Computed values

| crystal | symmetry | case | method | result |
|---|---|---|---|---|
| ZnCd3SSe3 | No. 156 | - | evGW0@r2SCAN | theoretical widest gap near the Fermi level 1.501 eV; theoretical gap between filled and empty levels 1.501 eV |
| Zn4ScLa | No. 216 | substitutional yttrium on the scandium site (Y_{Sc}), 1 of 4 replaced | vdW-DF2 | density of states within about 0.4 eV of the Fermi level 0.681 states/eV per atom |
| ZrNbMn2 | P4/mmm | (110) surface, 6.5 Å film | r²SCAN | net magnetic moment 0.8 μB/atom |
| SnCd3K2P4 | No. 1 | neutral argon interstitial (Ar_{i}), vs. pure elements, 30 atoms/cell | PBEsol | formation energy 2.4 eV |